DFT results

Calculations on Al(N(CH3)3)* → Al* + N(CH3)3* on Al-terminated NiAl(100) with harmonic transition-state theory on RPBE//rev-vdW-DF2 yield a log10 of the forward rate constant in s⁻¹ at 200 °C of 5.6, a log10 of the forward rate constant in s⁻¹ at 300 °C of 7.0, a log10 of the forward rate constant in s⁻¹ at 400 °C of 8.0 and a common logarithm of the rate constant of the back reaction in s⁻¹ per site, at 300 °C and unit coverages of 10.3.

Calculations on the reaction Rh(acac)(cod)* → Rh(acac)* + cod* on Rh(111) precovered with 7.6 O per nm² (1.57 nm² cell, acac: acetylacetonate, cod: 1,5-cyclooctadiene) with harmonic transition-state theory on RPBE//rev-vdW-DF2 (remark: the layer rearranges into a higher form than its reference, and a lower one may exist; the layer has a lower arrangement that the search missed; the search may have missed a lower arrangement of the layer; only an estimate, as no saddle converged; may be too fast, as any rise to the separated fragments isn't counted; the reactant is unbound in this method, so this means little) yield a log10 of the forward rate constant in s⁻¹ at 200 °C of 2.5, a log10 of the forward rate constant in s⁻¹ at 300 °C of 4.5 and a log10 of the forward rate constant in s⁻¹ at 400 °C of 5.9.

Calculations on the reaction RuOF4* → RuF4* + O* on Ru(0001) precovered with 23.6 B per nm² (1.02 nm² cell) with harmonic transition-state theory on rev-vdW-DF2 (remark: this method missed its lab check on clean surfaces' barriers; it may split as it lands; the layer has a lower arrangement that the search missed; the surface itself rearranges; the layer rearranges into a higher form than its reference, and a lower one may exist; the search may have missed a lower arrangement of the layer; may be too fast, as any rise to the separated fragments isn't counted; further bonds break past the saddle) yield a log10 of the forward rate constant in s⁻¹ at 200 °C of 9.9, a log10 of the forward rate constant in s⁻¹ at 300 °C of 10.3 and a log10 of the forward rate constant in s⁻¹ at 400 °C of 10.7.

Calculations on the reaction Mo(CH3NCH2)* → Mo* + CH3NCH2* on Mo/Si-terminated tetragonal MoSi2(110) with harmonic transition-state theory on rev-vdW-DF2 (remark: this method missed its lab check on barriers; the saddle has no imaginary mode on a rigid slab) yield a log10 of the forward rate constant in s⁻¹ at 200 °C of 4.8, a log10 of the forward rate constant in s⁻¹ at 300 °C of 6.1, a log10 of the forward rate constant in s⁻¹ at 400 °C of 6.9 and a common logarithm of the rate constant of the back reaction in s⁻¹ per site, at 300 °C and unit coverages of 6.4.